DFT results

1. Ge2 I6 Sr1 in C2/m, two-dimensional structure, layer number N = 1: r2SCAN+rVV10 ⟨dNN⟩ 3.032 angstrom, out-of-plane distance between the outermost atoms 3.724 angstrom, lattice parameter along the a axis 4.374 angstrom, unit-cell parameter b 22.99 angstrom
2. (001) C4 Nb4 Ti1 surface in I4/m, film thickness 8.9 Å: r²SCAN ⟨dNN⟩ 2.117 angstrom, film thickness (nucleus to nucleus) 6.853 angstrom, smallest interatomic separation 2.095 angstrom
3. TaNbO5 in P21/m, (010) surface, 3.8 Å film: r²SCAN ⟨dNN⟩ 1.850 angstrom, film thickness (nucleus to nucleus) 2.240 angstrom, smallest interatomic separation 1.807 angstrom
4. (010) Al5 Co2 Rh2 Ru1 surface in Cm, film thickness 6.2 Å: r²SCAN ⟨dNN⟩ 2.477 angstrom, film thickness (nucleus to nucleus) 4.226 angstrom, smallest interatomic separation 2.399 angstrom
5. (110) Ir2 Mg1 Sc3 surface in P4/mmm, film thickness 4.4 Å: r²SCAN ⟨dNN⟩ 2.685 angstrom, film thickness (nucleus to nucleus) 2.410 angstrom, smallest interatomic separation 2.604 angstrom
6. (100) Co1 P1 Rh1 surface in P4/nmm, film thickness 14.0 Å: r²SCAN ⟨dNN⟩ 2.213 angstrom, film thickness (nucleus to nucleus) 12.29 angstrom, smallest interatomic separation 2.167 angstrom
7. Pb1 S2, (010)-cut slab, ~10 Å thick, outermost Pb replaced by Mn: PBEsol (remark: doubtful) ⟨dNN⟩ 2.304 angstrom, out-of-plane distance between the outermost atoms 6.727 angstrom
8. (10-10) Cd2 Mg1 S3 surface in P-3m1, film thickness 9.8 Å: HSE06 ⟨dNN⟩ 2.495 angstrom, film thickness (nucleus to nucleus) 8.556 angstrom, smallest interatomic separation 2.419 angstrom
9. (010) Co5 Cr1 surface in Amm2, film thickness 3.7 Å: PBEsol (remark: doubtful) ⟨dNN⟩ 2.324 angstrom, film thickness (nucleus to nucleus) 2.365 angstrom, smallest interatomic separation 2.135 angstrom
10. (110) Ag3 Ir1 Y4 surface in P4/mmm, film thickness 7.4 Å: r²SCAN ⟨dNN⟩ 2.968 angstrom, film thickness (nucleus to nucleus) 5.141 angstrom, smallest interatomic separation 2.762 angstrom
11. (100) Ba1 Ge1 In1 Pd2 surface in P4/nmm, film thickness 6.7 Å: r²SCAN ⟨dNN⟩ 2.724 angstrom, film thickness (nucleus to nucleus) 4.688 angstrom, smallest interatomic separation 2.446 angstrom
12. (110) Cu1 Rh4 Zr5 surface in P4/mmm, film thickness 7.0 Å: r²SCAN ⟨dNN⟩ 2.736 angstrom, film thickness (nucleus to nucleus) 4.782 angstrom, smallest interatomic separation 2.644 angstrom
13. LaRhPF in P4/nmm, (100) surface, 9.7 Å film: r²SCAN ⟨dNN⟩ 2.396 angstrom, film thickness (nucleus to nucleus) 9.505 angstrom, smallest interatomic separation 2.224 angstrom
14. (110) Au2 Mg3 Zr1 surface in Pmc2_1, film thickness 12.1 Å: PBEsol ⟨dNN⟩ 2.751 angstrom, film thickness (nucleus to nucleus) 11.38 angstrom, smallest interatomic separation 2.576 angstrom
15. (100) Cu1 K1 O2 surface in Cmcm, film thickness 8.9 Å: HSE06 ⟨dNN⟩ 2.007 angstrom, film thickness (nucleus to nucleus) 6.719 angstrom, smallest interatomic separation 1.806 angstrom
16. (11-20) C2 P2 Ti1 V3 surface in P3m1, film thickness 6.1 Å: r²SCAN ⟨dNN⟩ 2.076 angstrom, film thickness (nucleus to nucleus) 5.380 angstrom, smallest interatomic separation 1.956 angstrom
17. MgC2, (110) film, about 14 Å thick, with Si for the outermost C: PBEsol ⟨dNN⟩ 1.614 angstrom, out-of-plane distance between the outermost atoms 13.67 angstrom, shortest interatomic distance between a substituted site and the remainder of the film 1.704 angstrom
18. CaMg2PBi in P3m1, (11-20) surface, 8.9 Å film: HSE06 ⟨dNN⟩ 2.686 angstrom, film thickness (nucleus to nucleus) 7.771 angstrom, smallest interatomic separation 2.528 angstrom
19. (110) Co1 Ge1 Ni1 Si1 surface in Pmm2, film thickness 6.7 Å: PBEsol ⟨dNN⟩ 2.322 angstrom, film thickness (nucleus to nucleus) 4.671 angstrom, smallest interatomic separation 2.282 angstrom
20. (001) Mg1 O6 Si2 Zn1 surface in C2/c, film thickness 9.9 Å: HSE06 ⟨dNN⟩ 1.677 angstrom, film thickness (nucleus to nucleus) 8.727 angstrom, smallest interatomic separation 1.547 angstrom
21. (100) Ge1 Hf1 S1 surface in P4/nmm, film thickness 5.4 Å: PBEsol ⟨dNN⟩ 2.565 angstrom, film thickness (nucleus to nucleus) 3.896 angstrom, smallest interatomic separation 2.491 angstrom
22. (11-20) V2CSn MAX phase surface in P6_3/mmc, film thickness 6.2 Å: r²SCAN ⟨dNN⟩ 2.177 angstrom, film thickness (nucleus to nucleus) 5.065 angstrom, smallest interatomic separation 1.942 angstrom
23. (010) S2 Sc6 Se3 Si1 surface in C2/m, film thickness 11.2 Å: r²SCAN ⟨dNN⟩ 2.608 angstrom, film thickness (nucleus to nucleus) 9.785 angstrom, smallest interatomic separation 2.508 angstrom
24. (110) Pb4 S1 Se2 Te1 surface in P4/mmm, film thickness 6.2 Å: HSE06 ⟨dNN⟩ 2.816 angstrom, film thickness (nucleus to nucleus) 3.390 angstrom, smallest interatomic separation 2.644 angstrom